First-principles data

At the r2SCAN with HSE06 band edges level, NiSi on Si(110), with segregated S (remark: this method failed its lab check) shows a Schottky barrier to the conduction band of 0.33 eV and a Schottky barrier to the valence band of 0.79 eV.
At the r2SCAN+rVV10 with HSE06 band edges level, P21/m Ir4Si5(001) on P-421m BaS3(100) (remark: this method failed a lab check: a barrier's change between two metals on one substrate) shows a Schottky barrier to the conduction band of 0.80 eV and a Schottky barrier to the valence band of 1.66 eV.
According to r2SCAN+rVV10 with HSE06 band edges, Fm-3m ErSb(100)/C2/c Y2SiO5(10-1) (remark: this method failed a lab check: a barrier's change between two metals on one substrate; 4f levels left out) has a Schottky barrier to the conduction band of 1.87 eV and a Schottky barrier to the valence band of 4.69 eV.
At the r2SCAN with HSE06 band edges level, the ZrZn2/4H-SiC(000-1) metal-semiconductor junction (remark: this method failed its lab check) shows a Schottky barrier to the conduction band of 2.46 eV and a Schottky barrier to the valence band of 0.68 eV.
According to r2SCAN with HSE06 band edges, the YB2/AlN(000-1) metal-semiconductor junction (remark: this method failed its lab check) has a Schottky barrier to the conduction band of 1.24 eV and a Schottky barrier to the valence band of 4.37 eV.
At the r2SCAN+rVV10 with HSE06 band edges level, Pm-3m ThTe(110) on F-43m BN(110) (remark: this method failed a lab check: a barrier's change between two metals on one substrate) shows a Schottky barrier to the conduction band of 2.46 eV and a Schottky barrier to the valence band of 3.33 eV.
According to r2SCAN with HSE06 band edges, the Ag3Sn/GaN(0001) metal-semiconductor junction (remark: this method failed its lab check) has a Schottky barrier to the conduction band of 0.77 eV and a Schottky barrier to the valence band of 2.38 eV.
At the r2SCAN with hybrid band edges level, a-Pr0.6Sc0.4O1.5 deposited on 4H-SiC (remark: a learned potential made the glass; this method failed a lab check: barrier for electrons; 4f levels left out) shows a conduction band step from 4H-SiC to Pr0.6Sc0.4O1.5 of 0.235 eV.
According to r2SCAN+rVV10 with HSE06 band edges, TiS3 monolayer in contact with Au(111) (remark: this method failed a lab check: a barrier's change between two contacts, against spectra) has a Schottky barrier to the conduction band of 0.282 eV and a Schottky barrier to the valence band of 0.833 eV.
According to r2SCAN+rVV10 with HSE06 band edges, I4/mcm TiSb2(110)/Pnma InSbS3(001) (remark: this method failed a lab check: a barrier's change between two metals on one substrate) has a Schottky barrier to the conduction band of 0.57 eV and a Schottky barrier to the valence band of 1.58 eV.
According to r2SCAN+rVV10 with HSE06 band edges, Ir(001) on MgF2(100) (rutile structure) has a Schottky barrier to the conduction band of 3.43 eV.
At the r2SCAN+rVV10 with HSE06 band edges level, Fm-3m PaN(100)/P4_12_12 SiO2(001) (remark: this method failed a lab check: a barrier's change between two metals on one substrate) shows a Schottky barrier to the conduction band of 2.56 eV and a Schottky barrier to the valence band of 5.00 eV.
At the r2SCAN+rVV10 with HSE06 band edges level, Pm-3m ThTe(111)/R-3c Al2O3(0001) (remark: this method failed a lab check: a barrier's change between two metals on one substrate) shows a Schottky barrier to the conduction band of 3.23 eV and a Schottky barrier to the valence band of 4.97 eV.
At the r2SCAN with HSE06 band edges level, the Au3Zn/4H-SiC(000-1) metal-semiconductor junction (remark: this method failed its lab check) shows a Schottky barrier to the conduction band of 1.90 eV and a Schottky barrier to the valence band of 1.23 eV.
At the r2SCAN with HSE06 band edges level, ZrPt3 on AlN(000-1) (remark: this method failed its lab check) shows a Schottky barrier to the conduction band of 2.34 eV and a Schottky barrier to the valence band of 3.27 eV.
At the r2SCAN with HSE06 band edges level, the Cr/Ga2AsP(001) metal-semiconductor junction (remark: this method failed a lab check: a barrier's change between two contacts on one III–V crystal; this method failed a lab check: a barrier's change between two nitrides or other such compounds on Si or Ge) shows a Schottky barrier to the conduction band of 1.12 eV and a Schottky barrier to the valence band of 0.69 eV.